Simulation summary

monoclinic ZrO₂ [P2₁/c], La dopant on a Zr site adjacent to a C dopant on an O site, charge -1, on the O site with 4 Zr at 2.15 to 2.27 Å, atom: Zr with 6 O at 2.04 to 2.40 Å and 1 C at 2.10 Å, 2.1 Å from the defect by r2SCAN → Bader charge of Zr (ground state) 2.47 e, change in the Bader charge of Zr (from the perfect crystal) -0.19 e
hexagonal BN, Si dopant on a B site adjacent to an O dopant on a N site, at the measured lattice, charge -1, spin 1/2, about C1 symmetry, nucleus: B with 3 N at 1.52 to 1.53 Å, 2.16 Å from the atom with the most spin by HSE06 (remark: this charge is never the stable one; in a test radical the isotropic part was over 25% off the all-electron value) → isotropic ¹¹B hyperfine coupling a 63.1 MHz, axial ¹¹B hyperfine coupling b (A∥ = a + 2b) 8.83 MHz
amorphous 1:4:1 indium-gallium-zinc oxide, Ga atom (bonded to 4 O; 3.21 Å from the defect) at an O vacancy holding two H (charge +2; as one H on metal and a hydroxyl; the missing O was bonded to 1 In, 1 Ga and 1 Zn; nearest metals Ga at 2.0 Å, In at 2.2 Å, Zn at 2.2 Å, Ga at 3.2 Å and Ga at 3.8 Å) by LAK on r2SCAN geometries (remark: such values missed their lab check; a learned potential made the glass) → quadrupole coupling C_Q of ⁷¹Ga 19.0 MHz
hexagonal La₂O₃, Ge dopant on a La site, net spin 0 μB at charge -1 and 1 μB at charge -2 by HISS (remark: one charge is never the lowest (negative U); one vibration describes it poorly; from an extrapolated curve; such values missed their lab check) → Huang Rhys factor (charge -2, from the geometry of charge -1) 95
gas-phase dissociative ionization e⁻ + Y(iPr-fmd)3 → Y(iPr-fmd)2⁺ + iPr-fmd + 2 e⁻, iPr-fmd: N,N'-diisopropylformamidinato by ωB97M-V//ωB97X-D3(BJ) (remark: not checked against measurements) → thermochemical threshold energy at 0 K 9.34 eV
hexagonal Co [P6₃/mmc], in uniaxial strain normal to (11-20), lateral lattice held by PBEsol (remark: past the first instability in PBEsol) → magnetic moment (per 2-atom cell, at 60% tensile strain) 3.81 μB
amorphous gallium zinc oxide with an atomic Ga:Zn ratio of 1:5, O atom (neighbours Zn at 1.96 Å (which has 4 O), Zn at 1.97 Å (3 O), Zn at 2.05 Å (4 O), Zn at 2.09 Å (4 O); 2.95 Å from the defect) at an O vacancy (charge 0; the missing O was bonded to 2 Ga and 1 Zn; nearest metals Ga at 1.6 Å, Ga at 1.8 Å, Zn at 2.5 Å, Zn at 3.0 Å and Zn at 3.4 Å) by r2SCAN (remark: not checked against measurements; a learned potential made the glass; with the core hole its sign may differ) → initial-state O 1s binding-energy shift (relative to its element's mean in the defect-free film) 0.37 eV, initial-state O 1s binding-energy shift (relative to the same atom without the defect) 0.41 eV
bilayer of PtSSe (S-Pt-Se from the bottom) on SnS₂ in AbC BaC stacking, sites lettered from the bottom, anions in capitals, strained to a common lattice by HSE06-D3(BJ) on r2SCAN+rVV10 geometries (remark: not checked against measurements; sensitive to the layer spacing, which this method didn't relax) → energy relative to AbC AcB stacking -8.38 meV per unit cell
the reaction Al(CH3)2Cl* → Al(CH3)2* + Cl* on Al-terminated θ-CuAl2(001) precovered with 3.8 (Cp) per nm², 1.83 nm² cell by harmonic transition-state theory on r2SCAN+rVV10//rev-vdW-DF2 (remark: the same calculation in rev-vdW-DF2 missed its lab check on clean surfaces' barriers; the surface itself rearranges; an adsorbed state may be short-lived; the barrier may be far too high, as the path may not begin at the reactant's lowest pose; the layer rearranges into a higher form than its reference, and a lower one may exist; the search may have missed a lower arrangement of the layer; only an estimate, as no saddle converged; may be too fast, as any rise to the separated fragments isn't counted) → log10 of the forward rate constant in s⁻¹ (200 °C) -2.6, log10 of the forward rate constant in s⁻¹ (300 °C) 0.0, log10 of the forward rate constant in s⁻¹ (400 °C) 1.9
bare monoclinic HfO2(-111), reaction Hf(NMe2)4 → Hf(NMe2)3* + NMe2* (dissociative adsorption), 1.31 nm² cell by rev-vdW-DF2//r2SCAN+rVV10 (remark: r2SCAN+rVV10 missed its lab check on barriers; a higher saddle may lie on the way; other bonds change too; the saddle covers only a later part of the step; the saddle covers only part of the step) → reverse barrier 0.34 eV
hydroxylated wurtzite ZnO(0001) (5.6 bridging OH per nm²) with adsorbed NF₃, coverage 0.92 per nm², intact by r2SCAN+rVV10 (remark: not checked against measurements; the slab has an unscreened polarization field; at best metastable, as a reacted form is lower in r2SCAN+rVV10) → adsorption energy (negative if bound) -0.33 eV
a-SiO₂ terminated by OH at an areal density of 4.1 nm⁻², band of the bend of OH bonded to Si (mixed with the Si-O stretch of OH bonded to Si; 2 modes per cell) at the reacting site after the step O-H* + O-HfI3* → (O)2HfI2* + HI (earlier: HfI4 binds at O-H and loses I as HI), 1.5 nm² cell by rev-vdW-DF2 (remark: not checked against measurements; one small patch, and a learned potential made the glass; the product may have lower forms; less sure, as it couples to atoms that were held) → infrared intensity (per cell, field normal to the surface) 32 km/mol
3C-SiC [F-43m], Ag dopant on a Si site, 3C polytype, charge 0, spin 3/2, about Td symmetry, nucleus: Si with 4 C at 1.89 Å, 5.34 Å from the atom with the most spin, mean of 12 alike by HSE06 → net spin on the atom (in its Voronoi cell) 0.000 electrons
F_O in amorphous Ga-Zn oxide (Ga:Zn = 1:2), mean over sites by HSE06 (relaxed in HSE06) (remark: a learned potential made the glass; not checked against measurements; some of its traps are shallow in r2SCAN, and may ionise in a larger cell) → transition level below conduction band (+1/-1) -0.34 eV
reaction Si(SiH₃)₃-SiH₃ + OH⁻ (Si-Si cleavage, aqueous, Si cluster model), 3 further explicit waters, etchant at 1 mol/L, associative path by ωB97M-V/C-PCM//B3LYP-D4 (remark: this method missed its lab check) → Gibbs energy of the reactant complex relative to the separated reactants (25 °C) 43.2 kJ/mol, Gibbs energy of the first transition state relative to the separated reactants (Si-O forms, 25 °C) 45.8 kJ/mol, Gibbs energy of the first intermediate relative to the separated reactants (adduct, 25 °C) 37.0 kJ/mol, Gibbs energy of the second intermediate relative to the separated reactants (with the bond broken and a new group on the center, 25 °C) 32.5 kJ/mol, Gibbs energy of the third transition state relative to the separated reactants (H transfer, 25 °C) 51.6 kJ/mol, Gibbs energy of the product complex relative to the separated reactants (25 °C) -49.1 kJ/mol
gas-phase dissociative ionization e⁻ + VH(vinyl)3 → VH(vinyl)2⁺ (rearranged) + C2H3 + 2 e⁻ by ωB97M-V//ωB97X-D3(BJ) (remark: not checked against measurements; unsure, as CCSD(T) disagrees) → thermochemical threshold energy at 0 K 7.71 eV
amorphous In-Zn oxide (In:Zn = 1:2), Zn atom (bonded to 4 O; 2.96 Å from the defect) at an O vacancy (charge 0; the missing O was bonded to 1 In and 3 Zn; nearest metals Zn at 1.7 Å, In at 2.4 Å, Zn at 2.4 Å, Zn at 2.7 Å and Zn at 3.0 Å) by r2SCAN (remark: such values missed their lab check; a learned potential made the glass) → quadrupole coupling C_Q of ⁶⁷Zn 22.5 MHz, field-gradient asymmetry η 0.20
Al(CH₃)F* → Al(CH₃)* + F* on Al/Rh-terminated RhAl(110) with 6.9 Al(CH₃) per nm² already adsorbed, 1.01 nm² cell by harmonic transition-state theory on optB88-vdW//rev-vdW-DF2 (remark: the same calculation in rev-vdW-DF2 missed its lab check on clean surfaces' barriers; the surface itself rearranges; the layer rearranges into a higher form than its reference, and a lower one may exist; the saddle has no imaginary mode on a rigid slab) → log10 of the backward rate constant in s⁻¹ (300 °C, per site at unit coverages) 2.0
amorphous gallium zinc oxide with an atomic Ga:Zn ratio of 5:1, Ga atom (bonded to 4 O; 3.44 Å from the defect) at interstitial H (charge -1; as a hydroxyl; nearest metals Ga at 2.4 Å, Zn at 2.5 Å, Zn at 2.5 Å, Ga at 2.6 Å and Ga at 2.7 Å) by LAK on r2SCAN geometries (remark: such values missed their lab check; a learned potential made the glass; metals trap two of the electrons; includes a lasting rearrangement of the glass) → quadrupole coupling C_Q of ⁷¹Ga -13.6 MHz
Co(iPr-dad)2 adsorbed on Si-terminated CoSi2(111) precovered with 6.1 Co per nm², 1.49 nm² cell, iPr-dad: 1,4-diisopropyl-1,4-diazabutadiene by r2SCAN+rVV10//rev-vdW-DF2 (remark: the same calculation in rev-vdW-DF2 missed its lab check on clean surfaces; may include the slab's own magnetism; it binds differently on the clean surface) → change in adsorption energy from the clean surface (positive if weaker) -1.80 eV
zinc-blende SiGe, Cd dopant on a Si site, an ordered alloy, charge -1, spin 1/2, about Cs symmetry, nucleus: Si with 4 Ge at 2.40 Å, 5.95 Å from the atom with the most spin, mean of 2 alike by r2SCAN on HSE06 geometries (remark: sensitive to the k-mesh; the isotropic part lacks core polarization) → isotropic ²⁹Si hyperfine coupling a -9.71 MHz, axial ²⁹Si hyperfine coupling b (A∥ = a + 2b) -2.19 MHz
glassy MgSiO₃, reaction Mg-O + H2 → Mg-H + H-O of one molecule with one Mg-O bond, at one 2.02 Å bond picked for a low product, with the attacked Mg bonded to 5 O, and the leaving O to 1 Si and 2 Mg at angles of 91° and 137° to the bond by transition-state theory on r2SCAN+rVV10 (remark: not checked against measurements; a learned potential made the glass; other bonds change too; the search is unsure in glasses with a metal; counted from a lower form of the glass; no tunnelling or back reaction) → log10 of the rate per bond in s⁻¹ (in equilibrium with the gas at 1 bar, 400 °C) -10.4, log10 of the rate per bond in s⁻¹ (in equilibrium with the gas at 1 bar, 900 °C) -3.1
an extra F atom in amorphous Ta4N, in one cell, at the highest saddle of the easiest endless path, with nearby atoms Ta 1.99, Ta 2.02, Ta 2.07 Å away, without zero-point energy by RPBE on rescaled r2SCAN geometries (remark: not checked against measurements; a most stable site has a host atom moved to another place, and a lower one may have been missed; for H in metallic glasses such barriers are mostly above the measured ones; a learned potential made the glass) → activation energy of diffusion 2.09 eV
wurtzite AlN co-doped with Mg (16.7% of cation sites) and Si (16.7% of cation sites), (0001) film at -1% biaxial strain, one quasi-random Al32Mg8Si8N48 cell, lowest unconstrained path found for polarization reversal in 48 formula units by LDA (remark: not checked against measurements) → switching barrier 89.8 meV per formula unit